Simulation summary

compound, system, method, remark, "segregation energy at the most stable site, relative to a substitutional site in bulk RuAl (negative = favorable segregation) [eV]"
Ti on a Ru site at the Σ7 (321)[1̄11] symmetric tilt grain boundary of CsCl-structured RuAl, one impurity atom per 1.00 nm², DFT (PBEsol), not checked against measurements, -0.67